Calculations on In2PSb [P-3m1] with PET-OMat-S (machine-learned potential) (remark: without LO-TO splitting) yield a highest Γ-point phonon frequency of 203 cm⁻¹.
With PET-OMat-S (machine-learned potential), we obtain for Ni2FeNb [I4/mmm] (remark: without LO-TO splitting) a highest Γ-point phonon frequency of 243 cm⁻¹.
Calculations on Ga2PdIrSr [P4/nmm] with PET-OMat-S (machine-learned potential) (remark: without LO-TO splitting) yield a highest Γ-point phonon frequency of 208 cm⁻¹.
Calculations on Zn12CoMg [C2/m] with SevenNet-l3i5 (machine-learned potential) (remark: without LO-TO splitting) yield a highest Γ-point phonon frequency of 244 cm⁻¹.
Calculations on NbZrHf2N4 [I-4m2] with DFT-PBEsol (remark: without LO-TO splitting) yield a highest Γ-point phonon frequency of 551 cm⁻¹.
Calculations on NiCoFe3 [R3m] with EAM (force field) (remark: not the ground state; without LO-TO splitting) yield a highest Γ-point phonon frequency of 279 cm⁻¹.
Calculations on SnPdSe2 [R-3m] with PET-OMat-S (machine-learned potential) (remark: without LO-TO splitting) yield a highest Γ-point phonon frequency of 141 cm⁻¹.
With rVV10, we obtain for Mo3S2SeTe3 [Cm] (remark: without LO-TO splitting) a highest Γ-point phonon frequency of 378 cm⁻¹.
Calculations on Y4Au3Zn [P4/mmm] with PET-OMat-S (machine-learned potential) (remark: without LO-TO splitting) yield a highest Γ-point phonon frequency of 156 cm⁻¹.
With DFT-r2SCAN, we obtain for CuAg3Co2 [P3m1] (remark: without LO-TO splitting) a highest Γ-point phonon frequency of 237 cm⁻¹.
Calculations on AlCuFe [P4/nmm] with DFT-PBEsol (remark: without LO-TO splitting) yield a highest Γ-point phonon frequency of 328 cm⁻¹.
With PET-OMat-S (machine-learned potential), we obtain for Cu4Mg2Ca [I4/mmm] (remark: without LO-TO splitting) a highest Γ-point phonon frequency of 394 cm⁻¹.
Calculations on Mo2Co3Si4 [Imm2] with SevenNet-l3i5 (machine-learned potential) (remark: without LO-TO splitting) yield a highest Γ-point phonon frequency of 379 cm⁻¹.
Calculations on AgBi2S3F [P21/m] with DFT-PBEsol (remark: without LO-TO splitting) yield a highest Γ-point phonon frequency of 295 cm⁻¹.
With PET-OMat-S (machine-learned potential), we obtain for Y2LaMg2 [Cmcm] (remark: without LO-TO splitting) a highest Γ-point phonon frequency of 209 cm⁻¹.
With PET-OMAD-S (machine-learned potential), we obtain for W2Sc2C3 [C2/m] (remark: without LO-TO splitting) a highest Γ-point phonon frequency of 728 cm⁻¹.
With EAM (force field), we obtain for AgNi2Co3 [P-6m2] (remark: without LO-TO splitting) a highest Γ-point phonon frequency of 304 cm⁻¹.
Calculations on strontium metasilicate (SrSiO3) [Pna21] with rigid-ion Morse (force field) (remark: without LO-TO splitting) yield a highest Γ-point phonon frequency of 992 cm⁻¹.
With MACE-MPA-0 (machine-learned potential), we obtain for W4VSi3 [I4/mcm] (remark: without LO-TO splitting) a highest Γ-point phonon frequency of 415 cm⁻¹.
With PET-MAD-S 1.6 (machine-learned potential), we obtain for InAg2Sr2 [P4/mbm] (remark: without LO-TO splitting) a highest Γ-point phonon frequency of 138 cm⁻¹.
With DFT-PBEsol, we obtain for Pd5Pt [C2/m] (remark: without LO-TO splitting) a highest Γ-point phonon frequency of 233 cm⁻¹.
With rVV10, we obtain for TaHf2Se4Te2 [C2/m] (remark: without LO-TO splitting) a highest Γ-point phonon frequency of 209 cm⁻¹.
Calculations on AgPdSc [I4mm] with DFT-PBEsol (remark: without LO-TO splitting) yield a highest Γ-point phonon frequency of 228 cm⁻¹.
With DFT-PBEsol, we obtain for Pt4V [I4/m] (remark: without LO-TO splitting) a highest Γ-point phonon frequency of 191 cm⁻¹.